DFT results

With DFT (r2SCAN), we obtain for Ga3AlPAs3 (space group Amm2) an E_f of -0.51 eV/atom. Calculations on NiSc2S4 (space group C2/m) with rVV10 (remark: not the ground state) yield an E_f of -1.46 eV/atom. Calculations on La3FeIn (space group P4mm) with r2SCAN+rVV10 yield an E_f of -0.17 eV/atom. Calculations on Li3Ta2BiO9 (space group P-3m1) with hybrid DFT (HSE06) yield an E_f of -2.07 eV/atom. With PET-OMat-S (machine-learned potential), we obtain for Pb4HgSTe4 (space group R-3m) an E_f of -0.34 eV/atom. Experiment gives BaMoO4 (I41/a) a formation enthalpy of -2.67 eV/atom (298 K). With DFT (r2SCAN), we obtain for BaMoO4 (space group P21/m) an E_f of -2.75 eV/atom. With HSE06+D3(BJ), we obtain for MgV2O2F8 (space group C2/m) an E_f of -2.94 eV/atom. Calculations on Ba2LaAu (space group P4/mmm) with DFT (r2SCAN) yield an E_f of -0.26 eV/atom. With DFT (r2SCAN), we obtain for Hf2ZrTaSi2 (space group Fmm2) an E_f of -0.74 eV/atom. Calculations on RbNaLiAs (space group R3m) with WC (remark: doubtful: it includes the strain energy of another functional's geometry) yield an E_f of -0.50 eV/atom. With DFT (PBEsol), we obtain for Ba3Y2S6 (space group I4/mmm) an E_f of -2.09 eV/atom. With DFT (r2SCAN), we obtain for TiWP (space group Pmmn) (remark: doubtful: it includes the strain energy of another functional's geometry) an E_f of -0.64 eV/atom. Calculations on TiTaGe2 (space group Pmmm) with AM05 (remark: doubtful: it includes the strain energy of another functional's geometry) yield an E_f of -0.35 eV/atom. With DFT (r2SCAN), we obtain for YSbO2S (space group P3m1) an E_f of -2.20 eV/atom. Calculations on Cd4SSeTe2 (space group Cm) with r2SCAN+D3(BJ)-ATM yield an E_f of -0.63 eV/atom. With WC, we obtain for ZrPd2Ga (space group Fm-3m) (remark: doubtful: it includes the strain energy of another functional's geometry) an E_f of -0.75 eV/atom.